First-principles data

formula, system, functional, remark, result
bare Ru(0001), "ordered monolayer of the sulfonic acid C4H10O3S (R-SO3H → RSO3* + ½ H2, R = butyl), 4.54 molecules per nm², 2 per cell", rev-vdW-DF2, not checked against measurements, "ΔE_rxn per molecule (vs uncoated surface + gas, negative if favourable) -2.07 eV; monolayer formation energy per unit area from the uncoated surface and the gas (negative if favourable) -9.4 eV/nm²; WF of the uncoated surface 5.34 eV"
bare Mo(110), "ordered monolayer of the carboxylic acid C3H6O2 (R-COOH → RCOO* + ½ H2, R = ethyl), 4.77 molecules per nm², 1 per cell", BEEF-vdW on rev-vdW-DF2 geometries, "not checked against measurements; a carboxylate has bent over, and binds through its carbon too", "ΔE_rxn per molecule (vs uncoated surface + gas, negative if favourable) -1.77 eV"
hydroxylated α-Al2O3(0001) (15.3 bridging OH/nm²), "ordered monolayer of the silanetriol C18H40O3Si (O-H* + R-Si(OH)3 → O-Si(OH)2R* + H2O, R = octadecyl), molecular coverage 5.11 nm⁻², 1 per periodic cell", BEEF-vdW on rev-vdW-DF2 geometries, not checked against measurements; the silanes aren't cross-linked, "ΔE_rxn per molecule (vs uncoated surface + gas, negative if favourable) -0.31 eV"
bare Cu(111), "ordered monolayer of the thiol C2H6S (R-SH → RS* + ½ H2, R = ethyl), 5.21 molecules per nm², 2 per cell", r²SCAN+rVV10 on rev-vdW-DF2 geometries, not checked against measurements; without the metal adatoms that real thiolates bind, "ΔE_rxn per molecule (vs uncoated surface + gas, negative if favourable) -1.40 eV"
bare m-HfO2(001) surface, "ordered monolayer of the thiol C6H6S (R-SH → RS* + H*, R = phenyl, H* on a surface anion), molecular coverage 3.79 nm⁻², 2 per periodic cell", BEEF-vdW on rev-vdW-DF2 geometries, not checked against measurements, "ΔE_rxn per molecule (vs uncoated surface + gas, negative if favourable) -1.02 eV"
bare rutile TiO2(110), "ordered monolayer of the thiol C4H10S (R-SH → RS* + H*, R = butyl, H* on a surface anion), molecular coverage 3.49 nm⁻², 2 per periodic cell", BEEF-vdW on rev-vdW-DF2 geometries, "not checked against measurements; sensitive to the slab's thickness; protons moved, so the layer isn't quite the equation's product", "ΔE_rxn per molecule (vs uncoated surface + gas, negative if favourable) -0.73 eV"